First-principles data

crystal, symmetry, system, expt., method, result
AuBe2CrO4, "R-3m, rhombohedral", -, -, r2SCAN+U, crystal density 7.36 g cm⁻³; energy relative to competing phases 62 meV/atom
SeTe2Th, "Pmmn, orthorhombic", nonmagnetic calculation, -, r2SCAN meta-GGA, crystal density 6.77 g cm⁻³; E_coh per atom 4.60 eV per atom
Ga2Ge4LiMn6, "P6/mmm, hexagonal", -, -, DFT (PBE), crystal density 6.81 g cm⁻³; energy relative to competing phases 21 meV/atom; E_coh per atom 3.61 eV per atom; D(EF) 0.52 per eV per atom
GdO6Sc2Y, "Pmc21, orthorhombic", -, -, DFT (PBE), crystal density 5.19 g cm⁻³; energy relative to competing phases 26 meV/atom; E_coh per atom 6.99 eV per atom
Zr4Al3, P6/mmm, no spin, Zr4Al3 (P6/mmm): density 5.3 g/cm³ (theoretical density), r2SCAN meta-GGA, crystal density 5.36 g cm⁻³; E_coh per atom 5.30 eV per atom; D(EF) 0.466 per eV per atom
CoCs3S3, "Cmcm, orthorhombic", -, -, DFT (PBEsol), crystal density 3.61 g cm⁻³
CaO4Tl2, "Cmcm, orthorhombic", -, -, r2SCAN meta-GGA, crystal density 8.78 g cm⁻³; energy relative to competing phases -1 meV/atom; E_coh per atom 4.01 eV per atom
B2EuO6Zr, "R-3c, rhombohedral", -, -, r2SCAN meta-GGA, crystal density 4.91 g cm⁻³; energy relative to competing phases -1 meV/atom; E_coh per atom 6.87 eV per atom